crystal, space group, system, functional, remark, isotropic hyperfine parameter a for ²⁷Al [MHz], b(²⁷Al) = (A∥ − A_iso)/2 [MHz]
wurtzite AlN, P63mc, "O on N's site next to Ti on Al's site, charge +1, spin 1/2, about Cs symmetry, nucleus: Al with 4 N at 1.89 to 1.90 Å, 3.18 Å from the atom with the most spin, mean of 2 alike", DD-PBE0 on HSE06 geometries, the isotropic part lacks core polarization, 3.74, 0.67
α-Al2O3, #167, "Y substitutional on Al neighboring a N substitutional on O, charge 0, spin 1/2, about C1 symmetry, nucleus: Al with 5 O at 1.86 to 2.00 Å and 1 N at 1.88 Å, 1.88 Å from the atom with the most spin", r2SCAN on HSE06 geometries, the isotropic part lacks core polarization, -31.0, 0.49